Calculations on V_O–F complex near the a-La2O3/a-HfO2 interface (z = 0.5 Å into amorphous HfO2, with z = 0 at interface 1) with r2SCAN (remark: one site in one model; not checked against measurements) yield an E_bind (> 0 if bound) relative to interstitial F 5.8 Å into amorphous HfO2, E_F at CBM (a-La2O3) of 0.15 eV.